DFT results

RPBE gives Mn diffusion along the (11-24)[1-100] symmetric tilt grain boundary in hcp Ru (remark: the same calculation in r2SCAN missed its lab check) an E(substitutional Mn) − E(most stable Mn state there) of 0.00 eV, an energy difference between the substitutional Mn–vacancy pair on Ru sites and the most stable state of Mn there of 1.18 eV and a ΔE_int for Mn (interstitial or interstitialcy, relative to the most stable Mn state there) of 0.27 eV. r²SCAN predicts that Mn diffusion along the coincidence interface of Cu(111) with Al-terminated wurtzite AlN(0001) (matched at 13:9 surface cells, rotated by 13.9°, AlN strained by -2.2% and -2.2%) (remark: this method missed its lab check; an idealized interface) has an E(substitutional Mn) − E(most stable Mn state there) of 0.00 eV and an energy difference between the substitutional Mn–vacancy pair on Cu sites and the most stable state of Mn there of 1.08 eV.